{"formula": "ZrNi2Sn", "sg": "P6_3/mmc", "case": "(10-10) slab, 11.0-Å-thick slab", "xc": "WC", "electronic DOS in a window of about ±0.2 eV centered on the Fermi energy [states/eV per atom]": 0.782}
{"formula": "CaAgZnSi2", "sg": "I-4m2", "case": "neutral Ag self-interstitial, 25-atom simulation cell", "xc": "r2SCAN meta-GGA", "electronic DOS in a window of about ±0.4 eV centered on the Fermi energy [states/eV per atom]": 0.164}